Simulation summary

formula; space group; system; method; remark; room-temperature resistivity [micro-ohm cm]
tetragonal Ir₄ZrMg₃; #123; on the lattice of Mg3TaIr4; r²SCAN; -; 4
hexagonal V₄GePN₂; #187; -; GGA-PBEsol; -; 32
orthorhombic SnMo₂Ti; #40; -; GGA-PBEsol; doubtful; 87
monoclinic AlZnLa; #12; -; r²SCAN; -; 68